r2SCAN run on indium orthovanadate-V, point defect Cu_In, 1 of 4 replaced finished: substitution energy = 4.0 eV
r2SCAN+SOC run on AuGa4Pd3Sr2 in P-4m2, no. 115, point defect Cd_Ga (site 1 of 3), 1 of 16 replaced finished: density of states within about 0.4 eV of the Fermi level = 0.467 states/eV per atom